[r2SCAN+rVV10] AgAlP2Se6 (C2): hole DOS mass mdh = 0.73 m_0, effective density of states in the valence band at 300 K = 1.6e+19 cm^-3, splitting of the top two valence bands = 0.42 eV